According to r2SCAN, the Mg_Si–Si_Mg double antisite in low clinoenstatite magnesium metasilicate (charge: 0) has an energy to exchange two nearby atoms of 3.14 eV.

According to r2SCAN+rVV10, the (101) surface plane of Cl₃Cs₂O₃Re (Pnma, orthorhombic) (terminated by 2 Cl over CsCl) has a surface energy of 0.3 J/m².

According to HSE06, an Al–N defect pair (Al_C–N_C) in carbon (Fd3̄m, cubic) has a binding energy (positive if they attract) (Al_C(0) + N_C(+1) → Al_C–N_C(+1)) of 2.28 eV, a binding energy (positive if they attract) (Al_C(-1) + N_C(+1) → Al_C–N_C(0)) of 3.13 eV, a binding energy (positive if they attract) (Al_C(-1) + N_C(0) → Al_C–N_C(-1)) of 1.87 eV and a binding energy (positive if they attract) (Al_C(-1) + N_C(-1) → Al_C–N_C(-2)) of 1.31 eV.

At the r2SCAN with HSE06 band edges level, a missing S atom in Ag₅Ba₂LaS₆ (C2/m, monoclinic) (site 4i at 0.41 0 0.26, in the growth that favours it most) (remark: further charges may be stable; From another starting structure this defect rearranged the whole cell, so a lower form exists, its energies are upper limits, and its levels may be wrong) shows a formation energy with Fermi level in mid gap of 2.06 eV.

According to r2SCAN, the (100) surface of Pr2Ni2Cd (P4/mbm) (ending in Pr over Ni) has a tensile surface stress averaged over directions of 1.0 N/m.

According to HSE06, the (100) surface plane of Ba₄O₁₀PtTi₂ (Cmce, orthorhombic) (terminated by a half-occupied layer of O over 2 O and Ba₄PtTi₂O₄, from the bulk band edges) has an electron affinity of 2.3 eV.

According to r2SCAN+rVV10, BCY₂ (C2/m, monoclinic) has a layer thickness between outermost nuclei of 3.08 Å, a layer spacing in the crystal of 6.11 Å and a shortest contact between layers of 3.91 Å.

At the r2SCAN+rVV10 level, the (201̄) surface plane of AsS₂Sb₂ (C2/m, monoclinic) (terminated by Sb over SbAsS, from the bulk band edges) shows an ionization energy of 4.4 eV.